DFT results

Calculations on Si-site Hf in 4H-silicon carbide (4H, Si(k) site, neutral charge state, defect concentration 1×10²⁰ cm⁻³) with PBEsol (partly with r2SCAN force constants) + T-matrix and Boltzmann transport (remark: the same calculation in r2SCAN missed its lab check; from a small supercell, whose images affect the defect strongly) yield an average rate of phonon scattering by defects at 2 THz of 7.0 ns⁻¹, an average rate of phonon scattering by defects at 3 THz of 490 ns⁻¹, an average rate of phonon scattering by defects at 4 THz of 300 ns⁻¹, an average rate of phonon scattering by defects at 6 THz of 74 ns⁻¹, an average rate of phonon scattering by defects at 8 THz of 78 ns⁻¹ and an average rate of phonon scattering by defects at 12 THz of 75 ns⁻¹.